First-principles data

[r2SCAN meta-GGA] amorphous InGaZnO₄ quenched at 3 K/ps, O atom (bonded to 2 Ga and 1 Zn; 2.33 Å from the defect) at an O vacancy holding one H (charge +1; as H on metal; the missing O was bonded to 2 Ga and 1 Zn; nearest metals Ga at 1.8 Å, Ga at 2.0 Å, Zn at 2.7 Å, Zn at 2.9 Å and Zn at 3.2 Å) (remark: not checked against measurements; a learned potential made the glass; without the cell's charged background, about 0.2 eV higher per unit of positive charge; with the core hole its sign may differ): initial-state O 1s core-level shift (CLS) from the mean O binding energy in the defect-free film = 0.41 eV, initial-state ΔBE(O 1s) vs. the same atom without the defect = -0.03 eV